When a neutral missing tellurium atom (next to 2 Cd and 2 Mg) in MgCd$_{2}$HgTe$_{4}$ (Amm2, no. 38) (32 atoms per supercell) is calculated with DD-PBE0, the calculated widest gap near the Fermi level is 1.315 eV and the calculated gap between filled and empty levels is 1.315 eV.